With HSE12s, we obtain for CuTa2O6 (001) [P-1, triclinic] (thickness t = 17.8 Å) (remark: not the ground state) a calculated band gap of 4.98 eV. When bulk CuTa2O6 (phase not stated) is measured, the band gap is 2.4 eV (approximate).
With r2SCAN+D3(BJ), we obtain for Pt2AgCu4 (11-20) [R3m, rhombohedral] (thickness t = 5.4 Å) a D(E) averaged from about 0.2 eV below to about 0.2 eV above EF of 0.346 states/eV per atom.
Calculations on an As_S center (site 1 of 3) in HfSn2S6 [P-3m1, trigonal] (substitution level 1/24) with r2SCAN+rVV10 (remark: doubtful: the moment doesn't fit the electron count, so bands are partly filled on this k-mesh) yield a net spin magnetization integrated over the cell of 0.778 Bohr magnetons and a largest local spin magnetic moment μ_spin of 0.221 Bohr magnetons.
With r2SCAN meta-GGA, we obtain for a thin film exposing the (10-10) face of Ni2Zn2Ge (thickness ≈ 14 Å, indices referred to the ordered cell) a D(E) averaged from about 0.2 eV below to about 0.2 eV above EF of 0.440 states/eV per atom.
With HSE06 hybrid DFT, we obtain for Sc3HfCu2 [P4mm, tetragonal] (remark: doubtful: it includes the strain energy of another functional's geometry) a formation energy of -0.09 eV atom⁻¹.
Calculations on a neutral V_Se center (site 1 of 3) in Cs2GeSe4 [P-1, triclinic] (28-atom cell, chemical potentials of the pure elements) with HSE06 hybrid DFT (remark: doubtful: it includes the strain energy of another functional's geometry) yield an E_f of 1.38 eV.
Calculations on Pd3Ag2Sb [P2/m] with PET-OMAD-S (machine-learned potential) yield a volume per atom of 16.2 A^3/atom.
Calculations on a neutral W vacancy (site 2 of 8) in Ta3NbW8 [P3m1] (36-atom cell, from the pure elements) with SCAN (remark: doubtful: it includes the strain energy of another functional's geometry) yield an E_f of 4.75 eV.